Computed values

Calculations on tetragonal Ru2Sb2Sr (I4/mmm) with r2SCAN yield a bulk modulus B_0 of 87 GPa.

With r2SCAN, we obtain for cubic Ca3MgO4 (Pm-3m) a bulk modulus B_0 of 125 GPa.

With r2SCAN, we obtain for tetragonal BCuO2 (I-42d) a bulk modulus B_0 of 226 GPa.

Calculations on tetragonal Mg2SSe (P4/mmm) with r2SCAN+rVV10 yield a bulk modulus B_0 of 74 GPa.

Calculations on CsNb3O6 (R-3) with r2SCAN+rVV10 yield a bulk modulus B_0 of 84 GPa.

With r2SCAN, we obtain for hexagonal FeGeMn (P-62m) a bulk modulus B_0 of 150 GPa.

Calculations on orthorhombic C2GdO4Ti4 (Cmc2_1) with r2SCAN yield a bulk modulus B_0 of 211 GPa.

Calculations on Ni2CuSi (P4/mmm) with r2SCAN yield a bulk modulus B_0 of 197 GPa.

With r2SCAN+U, we obtain for triclinic Cr3Fe3Li4O16V2 (P-1) a bulk modulus B_0 of 122 GPa.

With r2SCAN+rVV10, we obtain for cubic AgIn5Se8 (F-43m) a bulk modulus B_0 of 63 GPa.

Calculations on triclinic Na2O7Sn3 (P-1) with r2SCAN yield a bulk modulus B_0 of 73 GPa.

With r2SCAN, we obtain for TiVRe10N6 (R3m) a bulk modulus B_0 of 395 GPa.

With r2SCAN, we obtain for tetragonal Au4Ti5 (I4/mmm) a bulk modulus B_0 of 144 GPa.

With r2SCAN, we obtain for rhombohedral Cu3O8Ti3 (R-3m) a bulk modulus B_0 of 131 GPa.

Calculations on triclinic Bi2MoO14V2W (P-1) with r2SCAN+rVV10 yield a bulk modulus B_0 of 67 GPa.

With r2SCAN+rVV10, we obtain for cubic Bi2Pd (Pa-3) a bulk modulus B_0 of 85 GPa.

With r2SCAN, we obtain for hexagonal PPbS2Ta2 (P-6m2) a bulk modulus B_0 of 100 GPa.

Calculations on CrTiO5 (Pnma) with r2SCAN+U yield a bulk modulus B_0 of 40 GPa.

With r2SCAN, we obtain for tetragonal LiSn2Te3 (P4/mmm) a bulk modulus B_0 of 40 GPa.

Calculations on Er10ZrCoNi7Bi11 (P1) with r2SCAN+rVV10 yield a bulk modulus B_0 of 87 GPa.

Calculations on CdIn4Sb4Se (R3m) with r2SCAN+rVV10 yield a bulk modulus B_0 of 46 GPa.

Calculations on monoclinic Bi4NiRh (Cm) with r2SCAN+rVV10 yield a bulk modulus B_0 of 52 GPa.

Calculations on Sc6Ir7Ga16 (Fm-3m) with r2SCAN yield a bulk modulus B_0 of 145 GPa.

Calculations on orthorhombic AcAsS (Pnma) with r2SCAN+rVV10 yield a bulk modulus B_0 of 70 GPa.